gas-phase dissociative ionization e⁻ + BCl₂(hmds) → BCl₂⁺ + hmds + 2 e⁻, hmds: bis(trimethylsilyl)amido; ωB97M-V//ωB97X-D3(BJ) (remark: not checked against measurements); 0 K thermochemical limit for the reaction 12.93 eV